bare W(110) versus amorphous Si3N4 with 4.3 NH2 and 4.3 NH per nm², initial uptake of tetrakis(ethylmethylamido)hafnium with no inhibitor, p_precursor = 10 Pa by transition-state theory on rev-vdW-DF2//r²SCAN+rVV10 (no better than guessing on published processes) (remark: this method missed its lab check on sticking probabilities; first steps on ideal surfaces, not a film's selectivity; one patch of a glass that a learned potential made; the slab has a lower form; this approach missed its lab check on selectivity; uptake on W(110) may be too high) → log10 of the uptake rate on W(110) over that on Si3N4 (150 °C) 2.2, log10 of the uptake rate on W(110) over that on Si3N4 (250 °C) 3.5, log10 of the uptake rate on W(110) over that on Si3N4 (350 °C) 4.3